ScAlTe3 (Cmc21) was studied in GLLB-SC, where its calculated difference between the direct and fundamental band gaps (GLLB-SC) equals 0.00 eV.
ordered In₀.₇₅Al₀.₂₅P (P4̄3m, cubic) was studied in GLLB-SC, where its calculated difference between the direct and fundamental band gaps (GLLB-SC) equals 0.00 eV.